| Compound | Space group | Functional | Formation energy per atom [eV per atom] | experiment |
|---|---|---|---|---|
| LaPaTe4 | R-3m | r²SCANh | -1.3 | - |
| orthorhombic BiClF2 | Cmcm | r²SCAN+rVV10 | -2.2 | - |
| cubic Ba3Nb4O12 | Im-3m | r²SCAN | -3.1 | - |
| orthorhombic Cs2SmF5 | Pnma | r²SCAN+rVV10 | -3.7 | - |
| tetragonal In2SnSe | I-42d | r²SCAN | -0.3 | - |
| rhombohedral CaCrF6 | R-3 | r²SCANh | -3.4 | - |
| Hf4Cd2O | C2/m | r²SCAN | -0.8 | - |
| tetragonal AgCd2AlS4 | I-42m | r²SCAN+rVV10 | -0.8 | - |
| trigonal CaI2 | P-3m1 | HSE06+D3 | -1.8 | formation enthalpy -535.9 kJ/mol, or -1.851 eV/atom (298 K) |
| 8H-Ba2CrTaO6 | - | r²SCAN | -3.1 | - |
| orthorhombic Y4Sb3Te | Pmmm | GGA-PBEsol | -1.3 | - |
| monoclinic GeTeSe | P2_1/c | r²SCAN+D4 | -0.1 | - |